DFT results

- MoNb$_{8}$, (110) film, about 14 Å thick, with titanium in place of the outermost niobium: PBEsol work function 4.10 eV
- tetragonal RhTa$_{8}$ (100) (#139), 9.7 Å thick layer: HSE06 work function 3.86 eV
- Al$_{2}$Ni$_{2}$Co, (001) film, approximately 7 Å thick, indexed in the unit cell of the ordered structure: PBEsol+SOC work function 4.86 eV
- hexagonal BiNaK$_{2}$ (10$\bar{1}$0) (#194), 14.8 Å thick layer: PBEsol work function 2.52 eV
- NbRu3, (0001) film, about 9 Å thick: PBEsol work function 4.61 eV
- orthorhombic AuRa$_{2}$O$_{3}$ (100) (#71), 7.7 Å thick layer: BEEF-vdW work function 2.43 eV
- AlCr$_{4}$, (110) film, film thickness ~9 Å, {310}-oriented with respect to the parent cubic axes, Mo in place of the outermost Cr: LDA work function 4.01 eV
- Sc2SnO2 (I4/mmm), (100) surface, 5.3 Å film: LDA work function 3.80 eV
- tetragonal Au$_{4}$LaBa (100) (#119), 8.4 Å thick layer: HSE06 work function 3.04 eV
- tetragonal Sn$_{4}$AuIr (101) (#123), 7.5 Å thick layer: PBEsol work function 4.25 eV
- orthorhombic Pd$_{5}$Rh (010) (#65), 5.8 Å thick layer: PBEsol work function 5.18 eV
- orthorhombic SnGe$_{2}$ (001) (#63), 13.7-Å-thick slab passivated with hydrogen: r2SCAN work function 4.00 eV
- tetragonal CuTiGeSi (100) (#129), 3.6 Å thick layer: r2SCAN work function 4.06 eV
- rhombohedral Ga$_{4}$Ni$_{3}$Sr$_{3}$ (11$\bar{2}$0) (#160), 15.4 Å thick layer: HSE06 work function 2.92 eV
- Pd3Se4 (C2/m), (001) surface, 11.1 Å film: r2SCAN work function 5.43 eV
- Al$_{3}$ZnBa, (100) film, about 13 Å thick, with magnesium in place of the outermost zinc: HSE06 work function 3.57 eV
- orthorhombic Ga$_{2}$AuPt (010) (#26), 12.7 Å thick layer: r2SCAN work function 4.60 eV
- rhombohedral Al$_{2}$CuNi$_{2}$ (11$\bar{2}$0) (#160), 6.7 Å thick layer: LDA work function 4.52 eV
- tetragonal PtRu$_{2}$Sc$_{3}$ (110) (#123), 9.1 Å thick layer: HSEsol work function 4.07 eV
- monoclinic Au$_{2}$Pd$_{6}$Pt (100) (#12), 16.7 Å thick layer: BEEF-vdW work function 5.27 eV
- orthorhombic CuAg$_{5}$Au$_{6}$ (001) (#71), 12.1 Å thick layer: HSE12s work function 4.45 eV
- triclinic silver(II) hexafluoroantimonate (AgSb$_{2}$F$_{12}$) (#2), sheet, 2-layer-thick film: rVV10 work function 9.71 eV
- tetragonal NiIr$_{2}$ (001) (#139), 10.8 Å thick layer: vdW-DF-C09 work function 5.58 eV
- Ti3Te2 (I4/mmm), sheet, 1 layer: rVV10 work function 4.24 eV